Fr2WOCl5 (space group I4mm), +2% biaxial strain in the (001) plane by PBEsol -> wavenumber of the lowest-lying optical phonon at the Brillouin zone centre (negative if imaginary) 18.11 cm-1
GaBAsSb (space group I212121) by MS-PBEl -> ΔH<sub>f</sub> 0.1 eV atom⁻¹
NaLi3Be2S4 (space group Cm) by LDA -> theoretical smallest direct gap 3.977 eV
ScPdNi<sub>4</sub> (space group F-43m), uniaxial [110] strain of -3% by PBEsol -> wavenumber of the lowest-lying optical phonon at the Brillouin zone centre (negative if imaginary) 116.2 cm-1